Compound, System, Theory, Remark, ⁴⁷Ti isotropic hyperfine coupling constant [MHz], A_dip(⁴⁷Ti) (A∥ = A_iso + 2A_dip) [MHz]
rutile (titanium dioxide), "substitutional Fe impurity at the Ti site (Fe_Ti), charge -1, spin 5/2, about D2h symmetry, nucleus: Ti with 6 O at 1.92 to 2.00 Å, 2.96 Å from the atom with the most spin, mean of 2 alike", r2SCAN on HSE06 geometries, hardly checked against measurements for such a metal; in a test radical the isotropic part was over 25% off the all-electron value, -0.60, -0.18